DFT results

Compound	Case	Method	Remark	C_Q (e²qQ/h) of ¹⁷O [MHz]
low-density amorphous structure of InGaZnO4 at 5.24 grams per cubic centimetre	O atom (bonded to 2 In, 1 Ga and 1 Zn; 2.84 Å from the defect) at interstitial H (charge -1; as H on metal; nearest metals Ga at 1.6 Å, In at 2.0 Å, Ga at 2.9 Å, Ga at 3.1 Å and Ga at 3.1 Å)	LAK on r2SCAN geometries	such values missed their lab check; a learned potential made the glass; usually not the lowest form at this charge	2.12